Pd9Al2Cd (P-3m1), on the lattice of Pd9CdIn2; r²SCAN; avg. NN distance r<sub>NN</sub>: 2.779 Å; ⟨d<sub>NN</sub>⟩ (Al site, 12-fold coordination): 2.812 Å
beta-Cu2HgI4 (I-42m), +3% uniaxial strain along [001], other dimensions held; HSE06; avg. NN distance r<sub>NN</sub>: 2.683 Å; distance from iodine to the closest atom in its first coordination shell: 2.656 Å; first-shell I bond distance (max.): 2.847 Å